First-principles data

Calculations on the zinc nickel aluminum oxide ZnNiAl4O8 in R3m with r2SCAN+U shifted to the HSE06 gap yield a direct-transition absorption onset at α = 10 × 10⁴ cm⁻¹ of 6.23 eV, an optical absorption coefficient for vertical transitions at a wavelength of 589 nm of 0.00 per μm and a η_max of an ideal 0.5 μm thick solar cell (direct transitions only) of 0.0 %. With r2SCAN+rVV10, we obtain for the scandium bromide Sc2Br3 in C2/m a hole eff. mass (24° from [101]) of 2.1 mₑ, a m*_h,b of 5.9 mₑ and a hole eff. mass (7° from [10−1]) of 27 mₑ. Calculations on MgCrO(PO4) in C2/c with r2SCAN+U yield a magnetization M of 0.0 μB per atom. Calculations on C20H28MgNa2O26 in C2/m with r2SCAN+rVV10 yield a VB1–VB2 splitting of 0.00 eV. With r2SCAN meta-GGA, we obtain for V2WB6 in P6/mmm a NN B–B separation of 1.70 angstrom, a first-neighbor distance r(V–B) of 2.32 angstrom and a first-neighbor distance r(W–B) of 2.34 angstrom. Calculations on Rh3IrPt4 intermetallic in I4/mmm with r2SCAN meta-GGA yield a bare plasma frequency ω_pl of 7.48 eV, a √⟨v_F²⟩ of 4.50 ×10⁵ m/s, a ρλ of 4.36 ×10⁻¹⁶ Ω m², a ħω_p,min of 7.42 eV, a plasma frequency along the direction where it is highest of 7.60 eV and a best-axis ρλ of 4.32 ×10⁻¹⁶ Ω m². With r2SCAN meta-GGA, we obtain for Sc6MgIn intermetallic in P4/mmm a magnetization M of 0.5 μB per atom. With r2SCAN+rVV10, we obtain for C13H12Br2N2Zn in P-1 a hole effective mass at 8° from the a axis of 1.1 mₑ and a hole mass 10° off the c-axis of 2.5 mₑ. Calculations on ZnAt2O6 in P21 with r2SCAN meta-GGA yield an average Zn Bader charge of 1.43 e, an average At Bader charge of 2.77 e and an average O Bader charge of -1.16 e. Calculations on ScMgCd2 intermetallic in Fm-3m with r2SCAN meta-GGA yield a perceptual lightness L* of 71, a CIELAB red-green coordinate a* of 8, a CIELAB b* of -8 and a CIELAB chroma C* of 12. Calculations on MgZr2Rh4Zn in R-3m with r2SCAN meta-GGA yield a bare plasma frequency ω_pl of 3.13 eV, a √⟨v_F²⟩ of 5.15 ×10⁵ m/s, a ρλ of 27.9 ×10⁻¹⁶ Ω m², a ħω_p,min of 3.12 eV, a plasma frequency along the direction where it is highest of 3.14 eV and a best-axis ρλ of 27.8 ×10⁻¹⁶ Ω m². With r2SCAN meta-GGA, we obtain for the lanthanum magnesium germanide La4Mg5Ge6 in Cmc21 an elastic stiffness constant C11 of 128 GPa, an elastic stiffness constant C12 of 36.8 GPa, an elastic stiffness constant C13 of 32.9 GPa, an elastic stiffness constant C22 of 118 GPa, an elastic stiffness constant C23 of 25.0 GPa and an elastic stiffness constant C33 of 119 GPa. With r2SCAN+rVV10, we obtain for Ca2GeSe3 in Immm an average Ca Bader charge of 1.48 e, an average Ge Bader charge of 0.77 e and an average Se Bader charge of -1.25 e. With r2SCAN+rVV10, we obtain for the cesium zinc scandium telluride CsZnScTe3 in Cmcm a calculated lowest direct energy gap with spin–orbit effects of 1.00 eV. Calculations on Ti2NbFe9 intermetallic in R-3m with r2SCAN meta-GGA yield a NN Fe–Fe separation of 2.38 angstrom, a first-neighbor distance r(Ti–Fe) of 2.76 angstrom and a first-neighbor distance r(Nb–Fe) of 2.78 angstrom. With r2SCAN meta-GGA, we obtain for K2CaPuO6 in Fm-3m an E_CB2 − E_CB1 of 1.06 eV, a m_h of 5.8 mₑ, a m*_DOS,h of 31 mₑ, an effective density of states for holes at T = 300 K of 4.4e+21 per cm³ and a VB1–VB2 splitting of 0.00 eV. With r2SCAN meta-GGA, we obtain for LaCu2GaAl intermetallic in I-4m2 an ε″ (interband, 0.5 eV) of 46, an ε″ (interband, 0.75 eV) of 38, an ε″ (interband, 1 eV) of 37, an ε″ (interband, 1.25 eV) of 23, an ε″ (interband, 1.5 eV) of 15 and an ε″ (interband, 2 eV) of 16. With r2SCAN + spin-orbit coupling, we obtain for the cesium copper selenide CsCuSe4 in P212121 a hole-band spin splitting of 29 meV and a magnitude of the conduction-band spin splitting of 0.00 meV. Calculations on the strontium calcium cadmium bromide SrCa2CdBr8 in P2/m with r2SCAN+rVV10 yield a calculated minimum vertical gap between the valence and conduction bands of 3.78 eV. With r2SCAN+rVV10, we obtain for YFe in R-3m a rigidity modulus of 22.1 GPa, a modulus of elasticity in tension of 55.0 GPa, a Poisson's ratio (μ) of 0.24, a crystal density of 5.22 g/cm^3, a hydrostatic bulk modulus of 35.5 GPa and a universal anisotropy index A^U of 0.61. With r2SCAN meta-GGA, we obtain for YZrRu2 intermetallic in Fm-3m an atomic volume of 18 Å³/atom. Calculations on Li4CrNbTe2O12 in P1 with HSE06 hybrid DFT yield a calculated fundamental gap including spin–orbit effects of 2.76 eV. With r2SCAN+rVV10, we obtain for C8H12N2O3 in P21 an average C Bader charge of 0.59 e, an average H Bader charge of 0.13 e, an average O Bader charge of -1.24 e and an average N Bader charge of -1.30 e. Calculations on the cesium sodium sulfide CsNaS in P4/nmm with r2SCAN+rVV10 yield a first-order pressure coefficient of the electronic gap of -52.1 meV/GPa, a calculated ∂E_g/∂(ln V) of 1.29 eV, a calculated a_V (lowest direct gap) of 1.11 eV and a hydrostatic bulk modulus of 24.7 GPa.